Computed values

In7AlP2Sb6 [Pm], Hf substituting for In (site 3 of 7), 1 in 14 | PET-OMat-S (machine-learned potential) | ΔE_sub: 0.40 eV
Mo3 N5 Ta1 W1 [P3m1], neutral point defect Vac(N) (site 3 of 5), periodic cell with 40 atoms | HSE06 | average DOS within approximately ±0.4 eV of the Fermi level: 0.390 states/eV per atom
Ni2 Pt1 Ru1 [P4/mmm], (110) slab, 7.4 Å thick film | WC | work function Φ: 4.92 eV
HfNbC [Cm] | vdW-DF2 | cell volume per atom: 15.9 A^3/atom
In1 Ni1 Sc2 [P4/mmm], (110) slab, 4.5 Å thick film | PBEsol | average DOS within approximately ±0.2 eV of the Fermi level: 0.802 states/eV per atom
Al2 C1 N1 Nb4 [P-3m1], point defect Bi(Nb) (next to 3 C), 1 out of 16 | r2SCAN | a-axis lattice constant: 3.061 Å | lattice constant c: 14.43 Å | mean dopant–neighbour distance over the 3 closest atoms: 2.721 Å | per-atom volume change ΔV/V_0: 2.839 %
Ba2 Ge3 Mg6 [P31m], point defect Si(Ge), 1 out of 9 | r2SCAN+SOC (remark: doubtful: it includes the strain energy of another functional's geometry) | ΔE_sub: 0.48 eV
Cu1 Hf1 Pd1 Pt1 [I-4m2], (100) slab, 4.0 Å thick film | r2SCAN | surface energy per unit area: 2.09 J m⁻²
Mg2ZnSb2 [P3m1], neutral Zn vacancy, 45-atom cell, from the pure elements | r2SCAN | energy of formation: 0.88 eV
CaSnO3 [R-3], Sc substituting for Sn, 25% Sc | r2SCAN | net spin magnetisation per cell: 1 μB | maximum local spin moment: 0.181 μB
ordered Hg0.75Zn0.25Te [R3m], (11-20) slab, 11.3 Å thick film | HISS | CBM depth below vacuum: 4.10 eV
Bi1 Ni1 O4 [I41md] | HSE06 (remark: doubtful) | computed electronic band gap: 0.96 eV